DFT results

At the r²SCAN+rVV10 level, C2H8Cl6CuNZr (No. 14) shows a C46 of -1.2 GPa.

At the DFT (r2SCAN) level, CaLa2Ni4Ga2 (No. 12) shows a C46 of 6.7 GPa.